We ran r2SCAN on FrGdO2 (space group P63/mmc) and found that its absolute value of the spin moment μS at the Gd site (SOC included) is 6.85 μB.
When MnAmTeO6 (space group C2/c) is calculated with r²SCAN+U, the absolute value of the spin moment μS at the Mn site (SOC included) is 3.43 μB, the absolute value of the spin moment μS at the Am site (SOC included) is 5.22 μB and the total spin magnetization with SOC is 9.85 μB per formula unit.
We ran r2SCAN on Hf3Co8Zn (space group R3m) and found that its absolute value of the spin moment μS at the Hf site (SOC included) is 0.27 μB and its total spin magnetization with SOC is 9.21 μB per formula unit.
When Fe4PdPt5 (space group P4/mmm) is calculated with r2SCAN, the absolute value of the spin moment μS at the Fe site (SOC included) is 3.30 μB.
We ran r²SCAN+U on CaTiTa(PO4)3 (space group R3c) and found that its absolute value of the spin moment μS at the Ti site (SOC included) is 0.70 μB and its absolute value of the spin moment μS at the Ta site (SOC included) is 0.37 μB.
When NaCrPaS4 (space group Imma) is calculated with r2SCAN, the absolute value of the spin moment μS at the Cr site (SOC included) is 3.14 μB, the absolute value of the spin moment μS at the Pa site (SOC included) is 0.44 μB and the total spin magnetization with SOC is 3.93 μB per formula unit.
When CoPtNpO6 (space group P-31c) is calculated with r²SCAN+U, the absolute value of the spin moment μS at the Co site (SOC included) is 2.61 μB, the absolute value of the spin moment μS at the Np site (SOC included) is 1.06 μB and the total spin magnetization with SOC is 3.93 μB per formula unit.
We ran r²SCAN+U on CuWO4 (space group P-1) and found that its absolute value of the spin moment μS at the Cu site (SOC included) is 0.72 μB.